crystal; symmetry; system; functional; magnetic moment [μB/atom]
Co2AuIn; P4/mmm; -; r2SCAN+SOC; 0.75
cubic HfVF₆ (hafnium vanadium fluoride); No. 225; at the lattice parameters of HfNbF₆; HSE06; 0.38
orthorhombic manganese dioxide (MnO₂); No. 58; -; LDA; 0.00
MnCo2Pd; P4mm; at 9 GPa; PBEsol; 1.76